DFT results

r2SCAN on HSE06 geometries gives substitutional Mg on the Zr site in monoclinic ZrO2 in P21/c (charge -1, spin 1/2, about C1 symmetry, nucleus: Zr with 7 O at 2.03 to 2.25 Å, 2.2 Å from the atom with the most spin) (remark: this charge is never the stable one) a quadrupole interaction constant eQV_zz/h for zirconium-91 of 14.7 MHz and a spin-up minus spin-down electron count in the atom's Voronoi cell of -0.014 electrons.